First-principles data

α-cristobalite SiO2(101) with 4.9 single silanols per nm², gain peak (mostly the O-H stretch of weakly hydrogen-bonded OH bonded to Si; the higher in wavenumber of 2 such) in the infrared difference spectrum (after less before, reacting groups only, field normal to the surface, 20 cm-1 line width) of the step O-MoOCl3* + H2O → O-MoOCl2(OH)* + HCl (earlier: MoOCl4 binds at O-H and loses Cl as HCl), 1.6 nm² cell; r2SCAN+rVV10 (remark: not checked against measurements; the product may have lower forms); IR intensity gained per cell (single-line equivalent at equal height) 21 km/mol